Simulation summary

We ran PBEsol on Pd3PtAl8 [No. 221] (remark: doubtful) and found that its near-Fermi-level density of states (DOS, window half-width ≈ 0.4 eV) is 0.339 states/eV per atom.
We ran LDA on La4Pb3GeO4 [No. 107] (constrained to the La4SnPb3O4 lattice) (remark: doubtful) and found that its near-Fermi-level density of states (DOS, window half-width ≈ 0.4 eV) is 0.334 states/eV per atom.